Calculated properties

Formula & Symmetry & Case & Theory & Remark & Result \\
\hline
InGa$_{2}$N$_{2}$As & P3m1, trigonal & neutral As vacancy (VAs), 24 atoms per supercell & rMS-RPBEl & doubtful: the cell isn't fully relaxed & density of states within about 0.4 eV of the Fermi level 0.201 states/eV per atom \\
ScAlN2 & - & (001) film, about 8 Å thick ({100} on the underlying cubic axes), with In for the outermost Sc & HSE12 & - & ionization potential 3.6 eV \\